DFT results

Ir (space group Fm-3m), W solute–vacancy exchange jump into a neighboring Ir site, jump vector (0, 0.5, 0.5) in fractional coordinates, jump length 2.72 Å; r²SCAN (remark: not checked against measurements); energy barrier Eb 3.13 eV
Si-Si scission by OH⁻(aq) (Si model cluster: SiHF2-SiH3), associative pathway, 3 additional explicit waters, etchant concentration 1 mol/L; ωB97M-V/C-PCM//B3LYP-D4 (remark: this method missed its lab check; no saddle was found, so a constrained structure stands in for it); Gibbs free energy of the first transition state (Si-O bond formation and H transfer) relative to the separated reactants at 25 °C 36.4 kJ/mol
H-capped Si(111) (one H per first-layer Si) functionalized with 5.2 Cl per nm² by displacement of H, recoil ejection of Cl from the surface, T = 0 K, cell area A = 1.15 nm², E_recoil = 4.949 eV, outward and ⊥ surface, outermost Cl bound to 1 surface Si, single trajectory; r2SCAN molecular dynamics; Cl kinetic energy perpendicular to the surface at 10.27 fs 3.94 eV; Cl kinetic energy perpendicular to the surface at 22.85 fs 2.57 eV; Cl kinetic energy perpendicular to the surface at 38.25 fs 1.52 eV; Cl kinetic energy perpendicular to the surface at 58.05 fs 0.84 eV; Cl kinetic energy perpendicular to the surface at 84.45 fs 0.56 eV
dissociation of SnHI2 into SnHI and I in the gas phase; B2GP-PLYP-D3(BJ)//ωB97X-D3(BJ) (remark: not checked against measurements); 0 K bond dissociation energy 1.38 eV
hydroxylated m-ZrO2(-111) at a bridging OH coverage of 4.5 nm⁻², Zr atom (in C9H24N3Zr; bonded to 3 N, and to 2 O of the surface) of the adsorbed product of the step O-H* + Zr(NEtMe)4 → O-Zr(NEtMe)3* + HNEtMe, adsorbate coverage of 0.75 per nm²; HSE06 ΔSCF on r2SCAN+rVV10 geometries (remark: its lab check passed, but had no case like this; its calibration, in a metal, may not carry over; the product may have lower forms; less sure for a transition metal in a compound); Zr 3d5/2 core-level binding energy (CLBE, from the surface's pre-adsorption vacuum level, aligned to one measured peak) 185.27 eV
monoclinic HfO2 (space group P21/c), Hf-site Os (OsHf), spin-polarized, total moment 1 μB at charge state -3 and 0 μB at charge state -4, not the lowest-energy structure but a metastable one at charge state -3; DD-r2SCAN (remark: one charge is never the lowest (negative U); the host also self-traps holes; such values missed their lab check); FWHM at 0 K of the luminescence from hole capture by a centre of charge -4 0.51 eV
1,3-cyclohexadiene on the Ru(0001) surface, chd: 1,3-cyclohexadiene; RPBE//rev-vdW-DF2 (remark: the same calculation in rev-vdW-DF2 missed its lab check on binding energies); harmonic free energy of adsorption at 10 Pa and 200 °C 0.60 eV; harmonic free energy of adsorption at 10 Pa and 300 °C 0.88 eV; harmonic free energy of adsorption at 10 Pa and 400 °C 1.16 eV
an isolated pair of neutral O and I atoms, lowest electronic state found, relative to the separate atoms; scalar-relativistic LDA (remark: not checked against measurements); two-body interaction energy at 0.5 Å separation 847.6 eV; two-body interaction energy at 0.6 Å separation 478.2 eV; two-body interaction energy at 0.7 Å separation 286.8 eV; two-body interaction energy at 0.8 Å separation 179.4 eV; two-body interaction energy at 0.9 Å separation 112.8 eV; two-body interaction energy at 1 Å separation 67.68 eV